DFT results

BaSi$_{6}$N$_{8}$ (space group Imm2), silicon vacancy defect, 4d site at (0, 0.37, 0.48) | r²SCAN with HSE06 band edges | transition level ε(+4/+2) measured from the VBM 0.45 eV | transition level ε(+4/+2) measured down from the CBM 4.07 eV | transition level ε(+2/+1) measured from the VBM 0.82 eV | transition level ε(+2/+1) measured down from the CBM 3.70 eV | transition level ε(-1/-2) measured from the VBM 1.92 eV | transition level ε(-1/-2) measured down from the CBM 2.59 eV
ScRhO3 (space group P21/c), (010) surface, ending in half a plane of O over O and 2 Rh and, on the other side, ending in half a plane of O over Sc2O2 | r²SCAN | surface energy γ̄ (mean of top and bottom surfaces) 2.00 J/m^2 | average isotropic surface stress (positive = tensile) 2.0 N/m